Simulation summary

Crystal & Case & Functional & Remark & Total electron-impact ionization cross section at 10 eV [Å²] & Total electron-impact ionization cross section at 12 eV [Å²] & Total electron-impact ionization cross section at 15 eV [Å²] & Total electron-impact ionization cross section at 20 eV [Å²] & Total electron-impact ionization cross section at 30 eV [Å²] & Total electron-impact ionization cross section at 50 eV [Å²] \\
\hline
gaseous SbCl3(NMe3) & name: trichloro(trimethylamine)antimony & binary-encounter-Bethe (BEB) theory on Hartree-Fock orbitals with an ωB97M-V threshold & not checked against measurements & 0.162 & 0.646 & 2.95 & 8.28 & 15.9 & 22.2 \\